DFT results

crystal; space group; case; theory; remark; result
ordered Mg₀.₁₂₅Zn₀.₈₇₅Se; F-43m, #216; C(Zn), ordered alloy, site 24g, 4 × Se at ⟨d⟩ = 2.46 Å, defect-favouring growth conditions, Δμ(C) = 0 eV and Δμ(Zn) = -1.67 eV vs. the elements; r²SCAN with HSE06 band edges; not checked against measurements; "formation energy with Fermi level at valence band top (charge +2) 3.13 eV; formation energy with Fermi level at valence band top (charge +1) 3.79 eV; formation energy with Fermi level at valence band top (charge 0) 5.08 eV; formation energy with Fermi level at valence band top (charge -1) 6.92 eV; formation energy with Fermi level at valence band top (charge -2) 9.91 eV; formation energy with Fermi level in mid gap 5.04 eV"
ordered GeSe₀.₇₅S₀.₂₅; P-1, #2; Ptᵢ, ordered alloy, under the most favorable growth conditions for the defect, Δμ_Pt = -1.48 eV relative to the elemental phase; r²SCAN+rVV10 with HSE06 band edges; "a lower state may be missing; an unsure finite-size correction; not checked against measurements"; formation energy with Fermi level at valence band top (charge +4) 2.03 eV
ZrSiO₄; I4₁/amd, #141; Cᵢ, dopant-favourable growth limit, μ_C − μ_C(elemental) = 0 eV; r²SCAN with HSE06 band edges; "a lower state may be missing; an unsure finite-size correction; not checked against measurements"; formation energy with Fermi level at valence band top (charge +4) -4.09 eV
ordered Hf₀.₅Zr₀.₅O₂; P-1, #2; Rh(Zr), ordered alloy, chemical potentials referenced to the elemental phases; hybrid DFT (HSE06); "a hybrid suits this metal reservoir poorly; not checked against measurements"; formation energy with Fermi level at valence band top (charge -3) 20.05 eV
Ga3AlP4; P-43m; Pd on Al's site, an ordered alloy, in the growth that favours it most, with chemical potentials relative to the elements of -0.74 eV for Pd and -1.12 eV for Al; r²SCAN with HSE06 band edges; not checked against measurements; "formation energy with Fermi level at valence band top (charge +2) 1.73 eV; formation energy with Fermi level at valence band top (charge +1) 1.75 eV; formation energy with Fermi level at valence band top (charge 0) 2.28 eV; formation energy with Fermi level at valence band top (charge -1) 3.23 eV; formation energy with Fermi level at valence band top (charge -2) 4.90 eV; formation energy with Fermi level at valence band top (charge -3) 7.01 eV"
wurtzite BeO; -; Auᵢ, dopant-favourable growth limit, μ_Au − μ_Au(elemental) = 0 eV; r²SCAN with HSE06 band edges; "a lower state may be missing; the guest may have taken a host atom's site; not checked against measurements"; formation energy with Fermi level at valence band top (charge -1) 19.57 eV
galena (PbS); Fm-3m; W on Pb's site, in the growth that favours it most, with chemical potentials relative to the elements of -0.07 eV for W and 0 eV for Pb; r²SCAN+rVV10 with HSE06 band edges; not checked against measurements; "formation energy with Fermi level at valence band top (charge +4) 0.41 eV; formation energy with Fermi level at valence band top (charge +3) 0.78 eV; formation energy with Fermi level at valence band top (charge +2) 1.22 eV; formation energy with Fermi level in mid gap 1.99 eV"
CdTe; -; Bi(Cd), at the chemical-potential limit giving the lowest formation energy, Δμ(Bi) = 0 eV, Δμ(Cd) = -0.59 eV (elemental references); r²SCAN+rVV10 with HSE06 band edges + a polaron self-interaction correction; not checked against measurements; formation energy with Fermi level at valence band top (charge 0) 1.41 eV
Si2CN4; Aea2; interstitial Pt, with the pure elements as reservoirs; hybrid DFT (HSE06); "a lower state may be missing; a hybrid suits this metal reservoir poorly; not checked against measurements"; formation energy with Fermi level at valence band top (charge -4) 21.91 eV
ordered In₀.₂₅Al₀.₇₅As; P-43m, #215; La(Al), alloy with ordered site occupancies, growth conditions best suited to forming the defect, μ_La − μ_La(elemental) = -3.61 eV, μ_Al − μ_Al(elemental) = -1.22 eV; r²SCAN with HSE06 band edges; "not converged with the cell's size; not checked against measurements"; "formation energy with Fermi level at valence band top (charge +2) 2.91 eV; formation energy with Fermi level at valence band top (charge +1) 2.22 eV; formation energy with Fermi level at valence band top (charge 0) 2.34 eV; formation energy with Fermi level in mid gap 2.34 eV"
BiSbTe₃; P2/m, #10; Fe(Bi), alloy with ordered site occupancies, growth conditions best suited to forming the defect, μ_Fe − μ_Fe(elemental) = -0.1 eV, μ_Bi − μ_Bi(elemental) = -0.52 eV; r²SCAN+rVV10 with HSE06 band edges; "an unsure finite-size correction; the defect may not keep this charge in a larger cell; not checked against measurements"; formation energy with Fermi level at valence band top (charge -2) 1.65 eV
ordered ZnSe₀.₂₅S₀.₇₅; P-43m, #215; La(Zn), alloy with ordered site occupancies, growth conditions best suited to forming the defect, μ_La − μ_La(elemental) = -3.35 eV, μ_Zn − μ_Zn(elemental) = -0.01 eV; r²SCAN with HSE06 band edges; "not converged with the cell's size; not checked against measurements"; "formation energy with Fermi level at valence band top (charge +1) 0.17 eV; formation energy with Fermi level at valence band top (charge -1) 6.28 eV; formation energy with Fermi level in mid gap 1.68 eV"